formula, system, theory, remark, result
amorphous InGaZnO_x (In/Ga/Zn molar ratio 1/3/2), "O atom (neighbours Ga at 1.85 Å (which has 4 O), Ga at 1.87 Å (4 O), Zn at 2.14 Å (3 O), Zn at 2.31 Å (4 O); 2.53 Å from the defect) at an O vacancy (charge 0; the missing O was bonded to 1 Ga and 3 Zn; nearest metals Zn at 1.4 Å, Ga at 1.6 Å, Zn at 2.0 Å, Zn at 2.0 Å and Ga at 3.1 Å), 1 eV broadening, energies calibrated against the measured ZnO peak", r2SCAN with half a core hole, such values missed their lab check; a learned potential made the glass, X-ray absorption onset E_onset at the O K edge (0.25 Mb criterion) 532.80 eV; O K-edge absorption centroid position in the 528–548 eV window 538.78 eV; O K-edge XAS peak position (1st of 2 peaks) 535.8 eV; O K-edge photoabsorption peak location (no. 2 of 2) 546.6 eV
amorphous InGaZnO_x (In/Ga/Zn molar ratio 1/1/4), "O atom (neighbours Zn at 1.87 Å (which has 3 O), Zn at 2.02 Å (5 O), Zn at 2.06 Å (4 O), Zn at 2.14 Å (5 O)), melt-quench model no. 1, without defects, 1 eV smearing, energy calibration from the experimental ZnO peak position", LAK with a full core hole on r2SCAN geometries, such values missed their lab check; a learned potential made the glass, X-ray absorption onset E_onset at the O K edge (0.25 Mb criterion) 531.53 eV; O K-edge absorption centroid position in the 528–548 eV window 538.49 eV; O K-edge XAS peak position (1st of 4 peaks) 533.5 eV; O K-edge photoabsorption peak location (no. 2 of 4) 536.2 eV; hν at O K-edge XAS peak 3 of 4 538.6 eV; O K-edge XAS peak position (4th of 4 peaks) 544.8 eV
amorphous InGaZnO_x (In/Ga/Zn molar ratio 1/2/1), "O atom (neighbours Ga at 1.91 Å (which has 4 O), Zn at 1.97 Å (5 O), Zn at 2.05 Å (4 O), Zn at 2.10 Å (4 O)), melt-quench model no. 2, without defects, 1 eV smearing, energy calibration from the experimental ZnO peak position", LAK with a full core hole on r2SCAN geometries, such values missed their lab check; a learned potential made the glass, X-ray absorption onset E_onset at the O K edge (0.25 Mb criterion) 532.50 eV; O K-edge absorption centroid position in the 528–548 eV window 538.54 eV; O K-edge XAS peak position (1st of 3 peaks) 534.8 eV; O K-edge photoabsorption peak location (no. 2 of 3) 537.7 eV; hν at O K-edge XAS peak 3 of 3 545.1 eV
InGaZnO₄ in the amorphous phase, "O atom (of a hydroxyl; neighbours Ga at 1.95 Å (which has 4 O), In at 2.24 Å (6 O), In at 2.57 Å (5 O); H at 0.969 Å; 0.97 Å from the defect) at interstitial H (charge +1; as a hydroxyl; nearest metals Ga at 2.5 Å, In at 2.6 Å, In at 2.8 Å, Zn at 2.8 Å and Ga at 2.8 Å), 1 eV broadening, energies calibrated against the measured ZnO peak", r2SCAN with a full core hole, such values missed their lab check; a learned potential made the glass, X-ray absorption onset E_onset at the O K edge (0.25 Mb criterion) 533.75 eV; O K-edge absorption centroid position in the 528–548 eV window 539.36 eV; O K-edge XAS peak position (1st of 3 peaks) 535.7 eV; O K-edge photoabsorption peak location (no. 2 of 3) 539.1 eV; hν at O K-edge XAS peak 3 of 3 544.5 eV
amorphous In-Ga-Zn oxide (In:Ga:Zn = 2:2:1), "O atom (of a hydroxyl; neighbours In at 2.22 Å (which has 5 O), In at 2.28 Å (6 O), In at 2.42 Å (5 O); H at 0.973 Å; 0.97 Å from the defect) at interstitial H (charge +1; as a hydroxyl; nearest metals In at 2.6 Å, In at 2.8 Å, In at 2.9 Å, In at 3.0 Å and Ga at 3.1 Å), 1 eV broadening, energy scale calibrated to ZnO's measured peak", LAK with a full core hole on r2SCAN geometries, such values missed their lab check; a learned potential made the glass, X-ray absorption onset E_onset at the O K edge (0.25 Mb criterion) 533.16 eV; O K-edge absorption centroid position in the 528–548 eV window 539.04 eV; O K-edge XAS peak position (1st of 3 peaks) 535.7 eV; O K-edge photoabsorption peak location (no. 2 of 3) 538.8 eV; hν at O K-edge XAS peak 3 of 3 545.0 eV
amorphous InGaZnO_x (In/Ga/Zn molar ratio 4/1/1), "O atom (neighbours In at 2.06 Å (which has 6 O), In at 2.07 Å (5 O), In at 2.18 Å (6 O)), melt-quench model no. 1, without defects, 1 eV smearing, energy calibration from the experimental ZnO peak position", LAK with a full core hole on r2SCAN geometries, such values missed their lab check; a learned potential made the glass, X-ray absorption onset E_onset at the O K edge (0.25 Mb criterion) 530.98 eV; O K-edge absorption centroid position in the 528–548 eV window 538.26 eV; O K-edge XAS peak position (1st of 3 peaks) 533.2 eV; O K-edge photoabsorption peak location (no. 2 of 3) 537.2 eV; hν at O K-edge XAS peak 3 of 3 540.4 eV
amorphous InGaZnO_x (In/Ga/Zn molar ratio 1/3/6), "O atom (neighbours Zn at 1.86 Å (which has 3 O), Ga at 1.89 Å (4 O), Zn at 1.95 Å (3 O), Zn at 2.17 Å (3 O); 2.7 Å from the defect) at an O vacancy (charge 0; the missing O was bonded to 1 Ga and 2 Zn; nearest metals Zn at 1.6 Å, Ga at 1.6 Å, Zn at 2.2 Å, Zn at 2.6 Å and Ga at 3.3 Å), 1 eV broadening, energies calibrated against the measured ZnO peak", r2SCAN with half a core hole, such values missed their lab check; a learned potential made the glass, X-ray absorption onset E_onset at the O K edge (0.25 Mb criterion) 532.41 eV; O K-edge absorption centroid position in the 528–548 eV window 539.34 eV; O K-edge XAS peak position (1st of 4 peaks) 534.9 eV; O K-edge photoabsorption peak location (no. 2 of 4) 537.3 eV; hν at O K-edge XAS peak 3 of 4 539.0 eV; O K-edge XAS peak position (4th of 4 peaks) 543.6 eV
amorphous InGaZnO_x (In/Ga/Zn molar ratio 3/1/2), "O atom (neighbours Ga at 1.87 Å (which has 4 O), In at 2.17 Å (5 O), In at 2.17 Å (5 O); 2.91 Å from the defect) at an O vacancy (charge +2; the missing O was bonded to 1 In, 1 Ga and 2 Zn; nearest metals Zn at 2.3 Å, In at 2.7 Å, Zn at 2.7 Å, Ga at 2.9 Å and Ga at 3.3 Å), 1 eV broadening, energies calibrated against the measured ZnO peak", r2SCAN with a full core hole, such values missed their lab check; a learned potential made the glass, X-ray absorption onset E_onset at the O K edge (0.25 Mb criterion) 531.65 eV; O K-edge absorption centroid position in the 528–548 eV window 538.25 eV; O K-edge XAS peak position (1st of 2 peaks) 534.1 eV; O K-edge photoabsorption peak location (no. 2 of 2) 537.8 eV
non-crystalline In-Ga oxide of metal composition In:Ga = 1:1, "O atom (neighbours Ga at 1.88 Å (which has 5 O), In at 2.15 Å (5 O), In at 2.16 Å (5 O), In at 2.33 Å (7 O)), melt-quench model no. 1, without defects, 1 eV smearing, energy calibration from the experimental ZnO peak position", LAK with a full core hole on r2SCAN geometries, such values missed their lab check; a learned potential made the glass, X-ray absorption onset E_onset at the O K edge (0.25 Mb criterion) 532.08 eV; O K-edge absorption centroid position in the 528–548 eV window 538.62 eV; O K-edge XAS peak position (1st of 3 peaks) 534.2 eV; O K-edge photoabsorption peak location (no. 2 of 3) 537.4 eV; hν at O K-edge XAS peak 3 of 3 541.4 eV
amorphous InGaZnO_x (In/Ga/Zn molar ratio 1/1/2), "O atom (neighbours Ga at 1.88 Å (which has 4 O), In at 2.06 Å (5 O), In at 2.19 Å (6 O)), melt-quench model no. 2, without defects, 1 eV smearing, energy calibration from the experimental ZnO peak position", LAK with a full core hole on r2SCAN geometries, such values missed their lab check; a learned potential made the glass, X-ray absorption onset E_onset at the O K edge (0.25 Mb criterion) 531.95 eV; O K-edge absorption centroid position in the 528–548 eV window 538.06 eV; O K-edge XAS peak position (1st of 2 peaks) 534.0 eV; O K-edge photoabsorption peak location (no. 2 of 2) 537.0 eV
amorphous Ga2O3, "O atom (neighbours Ga at 1.83 Å (which has 4 O), Ga at 1.99 Å (5 O), Ga at 2.09 Å (5 O), Ga at 2.09 Å (5 O)), defect-free, quenched sample 3, 1 eV broadening, energy scale calibrated to ZnO's measured peak", LAK with a full core hole on r2SCAN geometries, such values missed their lab check; a learned potential made the glass, X-ray absorption onset E_onset at the O K edge (0.25 Mb criterion) 533.07 eV; O K-edge absorption centroid position in the 528–548 eV window 539.07 eV; O K-edge XAS peak position (1st of 2 peaks) 534.8 eV; O K-edge photoabsorption peak location (no. 2 of 2) 538.2 eV
amorphous In-Ga-Zn oxide (In:Ga:Zn = 4:2:3), O atom (of those within 4 Å) whose 1s level changes most at an O vacancy (charge +2), r2SCAN with half a core hole, such values missed their lab check; a learned potential made the glass; some sites aren't minima in HSE06; some sites include a lasting rearrangement of the glass, "O K-edge onset (σ = 0.25 Mb, 1 eV broadening, calibrated to expt. ZnO peak, avg. of 16 sites) 531.70 eV; minimum O K-edge absorption onset over 16 sites (cross-section threshold 0.25 Mb, 1 eV broadening, calibrated to the measured ZnO peak) 530.64 eV; onset energy E_onset of the O K absorption edge at 0.25 Mb (largest of 16 site values, 1 eV broadening, calibrated against the measured ZnO peak) 533.24 eV; 1σ width of the distribution of O K-edge absorption onset energies over 16 sites 0.81 eV; O K-edge NEXAFS centroid position (528 to 548 eV, broadened by 1 eV, energy axis calibrated on the experimental ZnO peak, mean of 16 absorbing sites) 538.57 eV; lowest O K-edge XAS centroid among 16 sites (528–548 eV window, 1 eV broadening, aligned to the experimental peak of ZnO) 537.87 eV"
amorphous InGaZnO_x (In/Ga/Zn molar ratio 2/1/1), "O atom (neighbours Zn at 1.93 Å (which has 4 O), In at 2.09 Å (4 O), In at 2.29 Å (5 O), Zn at 2.42 Å (5 O); 2.71 Å from the defect) at an O vacancy (charge +2; the missing O was bonded to 2 In and 1 Ga; nearest metals In at 2.2 Å, Ga at 2.7 Å, Zn at 2.7 Å, In at 2.7 Å and Zn at 3.0 Å), 1 eV broadening, energies calibrated against the measured ZnO peak", r2SCAN with half a core hole, such values missed their lab check; a learned potential made the glass, X-ray absorption onset E_onset at the O K edge (0.25 Mb criterion) 530.27 eV; O K-edge absorption centroid position in the 528–548 eV window 538.17 eV; O K-edge XAS peak position (1st of 5 peaks) 533.5 eV; O K-edge photoabsorption peak location (no. 2 of 5) 535.9 eV; hν at O K-edge XAS peak 3 of 5 538.3 eV; O K-edge XAS peak position (4th of 5 peaks) 541.0 eV
amorphous InGaZnO_x (In/Ga/Zn molar ratio 3/1/1), "O atom (neighbours Ga at 1.89 Å (which has 4 O), Zn at 1.91 Å (5 O), In at 2.11 Å (5 O), In at 2.29 Å (5 O)), melt-quench model no. 4, without defects, 1 eV smearing, energy calibration from the experimental ZnO peak position", LAK with a full core hole on r2SCAN geometries, such values missed their lab check; a learned potential made the glass, X-ray absorption onset E_onset at the O K edge (0.25 Mb criterion) 532.60 eV; O K-edge absorption centroid position in the 528–548 eV window 538.45 eV; photon energy hν of the single maximum in the O K-edge photoabsorption cross-section 536.6 eV
amorphous In-Ga-Zn oxide (In:Ga:Zn = 2:1:2), "O atom (neighbours Ga at 1.85 Å (which has 4 O), Zn at 1.99 Å (5 O), In at 2.19 Å (6 O)), defect-free, quenched sample 3, 1 eV broadening, energy scale calibrated to ZnO's measured peak", r2SCAN with a full core hole, such values missed their lab check; a learned potential made the glass, X-ray absorption onset E_onset at the O K edge (0.25 Mb criterion) 531.93 eV; O K-edge absorption centroid position in the 528–548 eV window 538.43 eV; O K-edge XAS peak position (1st of 3 peaks) 536.1 eV; O K-edge photoabsorption peak location (no. 2 of 3) 538.6 eV; hν at O K-edge XAS peak 3 of 3 544.6 eV
non-crystalline In-Zn oxide of metal composition In:Zn = 1:3, "O atom (neighbours Zn at 1.95 Å (which has 4 O), Zn at 2.00 Å (4 O), Zn at 2.03 Å (4 O), Zn at 2.10 Å (4 O)), melt-quench model no. 4, without defects, 1 eV smearing, energy calibration from the experimental ZnO peak position", LAK with a full core hole on r2SCAN geometries, such values missed their lab check; a learned potential made the glass, X-ray absorption onset E_onset at the O K edge (0.25 Mb criterion) 531.90 eV; O K-edge absorption centroid position in the 528–548 eV window 538.34 eV; O K-edge XAS peak position (1st of 2 peaks) 534.1 eV; O K-edge photoabsorption peak location (no. 2 of 2) 538.3 eV